[r2SCAN+rVV10] elpasolite cesium sodium indium chloride: incompressibility = 26 GPa
[a search for surface states (r2SCAN)] Mg23ZnSb4As4N8 [Pmm2]: calculated band gap narrowing due to unoccupied surface states = 0.00 eV, calculated in-gap extent of occupied surface states above the bulk VBM = 0.00 eV, calculated total in-gap energy width of surface states = 0.00 eV
[r2SCAN+rVV10] BiSbS3 [Pnma, orthorhombic], (100) slab: ionization potential (IP) = 5.8 eV
[r2SCAN] Lu4Rh7Ge6 [Im-3m, cubic], (100) slab: surface energy σ = 1.9 J/m2
[r2SCAN] SrLaAlZrO6 [R3], (01-15) surface: surface energy σ = 1.3 J/m2
[r2SCAN] PbBe3O4 [P-62c], neutral O vacancy: change in net magnetic moment per vacancy = 0.00 μ_B
[r2SCAN] Zr36Au16SiC18P [Pm]: formation enthalpy = -0.8 eV/atom
[PBEsol] Rb5Al4Si4 [Cmmm, orthorhombic]: modulus of rigidity = 4 GPa, E = 10 GPa
[r2SCAN] ZnGa4SnSi3O15 [P21/m, monoclinic], (001) slab (remark: may be polar): surface energy σ = 2.5 J/m2
[r2SCAN] Na3MnO4 [Pmn21, orthorhombic] (remark: the magnetic order is undecided): highest magnetic moment on any atom = 1.48 μ_B, saturation magnetisation μ_0M_s = 0.20 T, energy gain of the FM state over the most stable alternative spin configuration = 0.0 meV per magnetic atom
[r2SCAN+U] dibarium ferrite (Ba2Fe2O5) [P63/mmc, hexagonal]: theoretical density = 5.45 g cm⁻³, energy above the lowest-energy combination of other phases = 40 meV/atom
[r2SCAN+U+rVV10] MgNi4O8 [R-3m, rhombohedral]: theoretical density = 4.83 g cm⁻³, energy above the lowest-energy combination of other phases = 69 meV/atom